r2SCAN0 run on HfSiC2 (#160) finished: calculated E_g = 2.9 eV
DFT (r2SCAN) run on Pb2TiSnO6 (#25) finished: calculated E_g = 2.7 eV
HSE06@PBE run on ordered LiTa0.5Nb0.5O3 (#148), +0.5% [11-20] uniaxial strain finished: calculated E_g = 4.8 eV
hybrid DFT (HSE06) run on HfSSe, sheet finished: calculated E_g = 1.4 eV